Calculated properties

Formula	Space group	Case	Method	Remark	Ionization energy [eV]	observed
ordered Ga0.6Al0.4P	Cm, monoclinic	(010) facet, thickness t = 5.7 Å	LDA	-	5.68	-
B2NP	R3m, rhombohedral	(11-20) facet, thickness t = 5.8 Å	PBEsol	-	5.37	-
rock-salt BaO	Fm-3m	(001) surface, 8.4 Å film	RPBE	-	3.01	BaO (Fm-3m): ionisation energy 5 eV (photoemission threshold)
KInS2	R-3m, rhombohedral	(11-20) facet, thickness t = 7.8 Å	PBEsol	-	5.28	-
Mg2Sn3O8	C2/m	(100) surface, 9.9 Å film	PBE+D3(BJ)	-	6.57	-
MgZnO2	P3m1	(11-20) surface, 9.8 Å film	PBE+D3(BJ)	-	5.68	-
chalcopyrite CGSe	-	(110) facet, thickness t = 7.8 Å	HSE06	-	5.77	-
1T-stannic selenide	-	freestanding sheet, thickness 1 layer	LAK	-	6.33	-
GaAl2SbAs2	I-4m2, tetragonal	(100) facet, thickness t = 8.4 Å	RPBE	-	4.65	-
SnSSe	P63mc	sheet, 2 layers	HSEsol	doubtful	6.90	-
Cd3Zn2Se4Te	Cm	(010) surface, 8.6 Å film	SCAN	-	5.90	-
MgGeTi2O6	-	freestanding sheet	PBE	doubtful	6.64	-
ordered AlAs0.5Sb0.5	R3m, rhombohedral	(11-20) facet, thickness t = 12.6 Å	PBE	-	4.95	-
3R-MoSe2	R3m	sheet, 1 layer	LDA+SOC	-	5.46	-
cubic sodium tetrathioantimonate	-	(001) facet, thickness t = 17.8 Å	PBEsol	-	6.13	-
GaAlAs2	Cm	(010) surface, 4.0 Å film	HSE06@PBE	-	6.04	-
ordered Cs0.5Rb0.5Cl	P4/mmm, tetragonal	(110) facet, thickness t = 13.5 Å	r2SCAN	-	6.04	-
Al5GaSe3S3	-	freestanding sheet	PBE+D3	doubtful	5.37	-
zinc-blende Si0.5Ge0.5	-	(110) facet, film thickness: 6.0 Å, termination: H	LDA	-	4.52	-
MgO	Fm-3m	(001) surface, 4.2 Å film	HSE06	-	6.36	MgO (Fm-3m): ionisation energy 6.7 eV (MIES)
skippenite (Bi2Se2Te)	R-3m	sheet, 3 layers	PBE	-	5.34	-
Cs2PtCl3I3	R3m	(11-20) surface, 12.1 Å film	PBE	-	6.00	-
ordered CsAuBr1.5Cl1.5	Fmm2, orthorhombic	(110) facet, thickness t = 8.0 Å	HSE06@PBE	doubtful: the k-mesh, or the interpolation on it, may be too coarse	7.40	-
β-mercury(II) sulfide	-	(110) facet, thickness t = 8.3 Å	r2SCAN	-	5.78	HgS (phase not stated): ionisation energy 5.9 eV (photoelectric threshold)
wurtzite gallium monoarsenide	-	(11-20) facet, thickness t = 10.2 Å	PBE	-	5.12	GaAs (F-43m): ionisation energy 5.56 eV
MgSn3O4	-	sheet	SCAN	doubtful	5.63	-
germanium-I	-	(110) facet, film thickness: 10.2 Å, termination: H	r2SCAN	-	4.45	-
ordered W0.5Mo0.5S0.5Te1.5	Pmc21, orthorhombic	freestanding sheet, thickness 1 layer	MS2	doubtful	4.78	-
ordered GaTe0.5Se0.5	Cm, monoclinic	freestanding sheet, N = 2 layers	PBE+D3(BJ)	doubtful	5.31	-
ordered Zr0.5Ti0.5O2	I-4m2, tetragonal	(100) facet, thickness t = 7.8 Å	BLYP	-	6.63	-
SnSi3H	-	freestanding sheet	LDA	-	4.65	-
BCT-zinc monoxide	-	(100) facet, thickness t = 8.3 Å	HSE06@PBE	-	7.07	ZnO (P63mc): ionisation energy 7.4 eV